First-principles data

HSEsol run on Cd2MgSe2Te (P3m1), (11-20) slab, 4.4 Å film finished: electron affinity = 3.3 eV